Calculated properties

Within r²SCAN+rVV10, one NO molecule in OSG (SiCOH) with two methyl groups per three Si atoms (modeled as Si27C18O45H54) (at one cell's bottleneck, centred 1.58 Å from the nearest atom of the undisturbed glass, closest contact O to H 2.47 Å, at the transition state) (remark: the glass is a bond-switching model; the search can miss sites where the gas takes an electron or reacts) is found to have a total Bader charge of the molecule of -0.02 e, a spin moment on the molecule normalized to the free-molecule value of 0.97, a bond distance within the molecule of 1.165 angstrom, a largest atomic displacement u_max (glass atoms only) of 1.43 angstrom and a deformation energy of the glass of 0.19 eV.
One NO molecule in SiO2 glass (at one cell's lowest site, centred 3.14 Å from the nearest atom of the undisturbed glass, closest contact N to O 2.99 Å, at rest) was studied in r²SCAN+rVV10 (remark: a learned potential made the glass; the search can miss sites where the gas takes an electron or reacts), where its total Bader charge of the molecule equals -0.01 e, its spin moment on the molecule normalized to the free-molecule value equals 0.99, its bond distance within the molecule equals 1.166 angstrom, its largest atomic displacement u_max (glass atoms only) equals 0.04 angstrom and its deformation energy of the glass equals 0.00 eV.